Calculated properties

Task: estimate the DFT (r2SCAN) result for the point defect Mo_i in monoclinic HfO2 (net spin 0 μB at charge +6 and 1 μB at charge +5) (remark: an unsure charge correction; one charge would lose its carrier to a band; such values missed their lab check).
Answer: lattice relaxation energy in charge state +6, starting from the relaxed structure of charge state +5 0.74 eV, Huang–Rhys S of the final charge state +6 after a vertical transition at the geometry of charge state +5 18, effective phonon energy ħΩ in charge state +6, along the +6/+5 configuration coordinate 31 meV, lattice relaxation energy in charge state +5, starting from the relaxed structure of charge state +6 0.83 eV, Huang–Rhys S of the final charge state +5 after a vertical transition at the geometry of charge state +6 20 and effective phonon energy ħΩ in charge state +5, along the +6/+5 configuration coordinate 33 meV